Calculated properties

| Formula | Symmetry | Functional | Remark | Energy of formation [eV/atom] | experimental value |
|---|---|---|---|---|---|
| BaSrZrTaO6 | No. 131 | r²SCAN+D3(BJ)-ATM | - | -3.39 | - |
| Mg3Cd3Se4Te2 | No. 156 | AM05 | - | -0.75 | - |
| ordered Ga0.875Al0.125As0.25Sb0.75 | No. 160 | DFT-HSE06 | doubtful: it includes the strain energy of another functional's geometry | -0.29 | - |
| Ga3Cu3SeS5 | No. 157 | DFT-PBEsol | - | -0.43 | - |
| ordered TiS0.5Se1.25Te0.25 | No. 156 | r²SCAN+D3(BJ) | - | -1.31 | - |
| Mg4CrSTe4 | No. 82 | DFT-PBEsol | - | -0.66 | - |
| ordered Cd0.8Hg0.2S0.4Te0.6 | No. 8 | DFT-r2SCAN | - | -0.53 | - |
| FePt4PdAs | P4/mmm | DFT-r2SCAN | - | -0.30 | - |
| ordered Ba0.5Ca0.5CdBi2 | No. 74 | vdW-DF2 | doubtful: it includes the strain energy of another functional's geometry | -0.42 | - |
| TaRuP | Pnma | BLYP | doubtful: it includes the strain energy of another functional's geometry | -0.53 | - |
| TiC | P-6m2 | RPA@r²SCAN | - | -0.20 | TiC (Fm-3m): formation enthalpy -183.7 kJ/mol (298 K) |
| Ti2Co5NiAl4 | No. 139 | DFT-HSE06 | - | -0.37 | - |
| W2NbS6 | P-6m2 | HSE06+D3(BJ) | doubtful: it includes the strain energy of another functional's geometry | -1.05 | - |
| Ag2HgSiS2Te2 | No. 39 | DFT-r2SCAN | - | -0.26 | - |
| Cu3AuZn | No. 15 | DFT-PBEsol | - | -0.08 | - |
| TiGa2F8 | C2/m | DFT-r2SCAN | - | -3.03 | - |
| Sr2OPo | No. 129 | DFT-PBEsol | - | -2.17 | - |
| CoAu3 | I4/mmm | DFT-HSE06 | not the ground state; doubtful: it includes the strain energy of another functional's geometry | -0.01 | - |
| CaZnOS | No. 186 | RPA@r²SCAN | doubtful: it includes the strain energy of another functional's geometry | -2.15 | - |
| ZnIn3AsSe4 | P1 | PET-MAD-S 1.6+D3(BJ) (machine-learned potential) | - | -0.66 | - |
| Hf4RuRh | No. 123 | DFT-r2SCAN | - | -0.60 | - |
| Ga3N2As | No. 146 | DFT-r2SCAN | - | -0.29 | - |
| Cu2RhBr6 | No. 148 | r²SCAN+D3(BJ) | - | -0.63 | - |
| Rb2TlPO4 | Imm2 | DFT-r2SCAN | - | -2.16 | - |